{"compound": "RbK2CeBr6 (rubidium potassium cerium bromide)", "space_group": "P21/c", "method": "r²SCAN+U", "local magnetic moment on Ce [Bohr magnetons]": 1.01}
{"compound": "MnCo7 intermetallic", "space_group": "Fm-3m", "method": "r²SCAN", "local magnetic moment on Mn [Bohr magnetons]": 3.31}